With rev-vdW-DF2//r²SCAN+rVV10, we obtain for the removal of one surface atom as RuCl3(g) on initially bare Ru(0001), after adsorbing 5.3 Cl per nm² (0.76 nm² cell) (remark: not checked against measurements; an upper bound) a removal energy (at the easiest site found, with any ligands taken from the surface) of 9.50 eV.
Calculations on a free-standing (001) film of 6 cation layers cut from monoclinic (P21/c) HfO2 (with 2 H2O taken up on each face per 26 Å² cell) with HSE06 on r²SCAN+rVV10 geometries (remark: this method missed its lab check; sensitive to the arrangement of H; the k-mesh can miss a band edge) yield an ionisation energy (from the bulk band edge, mean of both faces) of 6.99 eV.